Computed values

hexagonal Ru (space group P6$_3$/mmc), foreign Ag atom on the (0001) crystal face, one Ag adatom for each 8.1 Å of step, occupying an fcc hollow on the terrace, with the square-microfaceted close-packed A step, on a non-reconstructed (01$\bar{1}$9) vicinal face whose terraces average 10.5 Å across and are bounded alternately by A and B steps; DFT-PBEsol (remark: converged only to about 0.04 eV); change in the work function from the clean surface's: -0.25 eV
cubic Cu (space group Fm$\bar{3}$m), H atom adsorption on the (111) surface, surface: vicinal (332) (unreconstructed), step: B (close-packed, triangular microfacet), terrace width: 11.7 Å, coverage: 1 H/7.6 Å of step, site: hcp at step, coordination: 1 Cu_edge + 2 Cu_terrace; DFT-PBEsol (remark: converged only to about 0.04 eV); change in the work function from the clean surface's: 0.05 eV
Ag (space group Fm-3m), adsorbed atomic Cl on the (111) surface, unreconstructed, with the A step (close-packed, with a square microfacet), on the vicinal (557) surface with terraces 14.1 Å wide, one Cl per 8.6 Å of step, with Cl at the step, in an fcc hollow, bonded to 1 Ag of the step's edge and 2 Ag of the terrace; DFT-PBEsol (remark: converged only to about 0.04 eV); change in the work function from the clean surface's: 0.28 eV
cubic Pt (space group Fm$\bar{3}$m), foreign Ag atom on the (111) crystal face, Ag dopant occupying a surface Pt lattice site at the step foot, one dopant per 8.3 Å step length, non-reconstructed (332) vicinal slab, 12.8 Å terraces, close-packed B-step with a triangular microfacet; DFT-PBEsol (remark: converged only to about 0.04 eV); change in the work function from the clean surface's: -0.02 eV
Mo (space group Im-3m), adsorbed atomic C on the (110) surface, unreconstructed, with the step along [1-11], on the vicinal (5 4 -1) surface with terraces 11.5 Å wide, one C per 8.1 Å of step, with C in the terrace's middle, bonded to 4 Mo of the terrace; DFT-PBEsol (remark: converged only to about 0.04 eV); change in the work function from the clean surface's: 0.03 eV
cubic Ni (space group Fm$\bar{3}$m), foreign Cd atom on the (111) crystal face, unreconstructed vicinal (557), A-type steps, 12.0 Å terraces, Cd substituting for a mid-terrace surface Ni atom, one per 7.3 Å of step length; DFT-PBEsol (remark: converged only to about 0.04 eV); change in the work function from the clean surface's: -0.11 eV